First-principles data

Calculations on H diffusing along a symmetric Σ5 (210)[001] tilt boundary in BCC tungsten with RPBE (remark: the same calculation in r2SCAN missed its lab check) yield an activation energy including any defect formation (along [001]) of 0.19 eV, an activation energy including any defect formation (along [1-20]) of 0.72 eV, an activation energy in the easiest direction minus the bulk's of -0.01 eV and an activation energy in the easiest direction minus the bulk's, plus the segregation energy of -0.98 eV. With DFT (PBEsol), we obtain for diffusion of C along the boundary of a Σ7 (321)[-111] symmetric tilt bicrystal of fcc Au (remark: the same calculation in r2SCAN missed its lab check) an activation energy including any defect formation (along [-111]) of 0.70 eV, an activation energy including any defect formation (along [1-45]) of 0.78 eV, an activation energy in the easiest direction minus the bulk's of 0.19 eV and an activation energy in the easiest direction minus the bulk's, plus the segregation energy of -0.77 eV.